DFT results

Compound; Case; Theory; Remark; Ni dopant magnetic moment [μB]
Ni solute at the Rh Σ5(310)[001] STGB (fcc); substitutional at Rh site, 1.09 solute atoms/nm²; r2SCAN; the functionals differ on the solute's moment; 0.68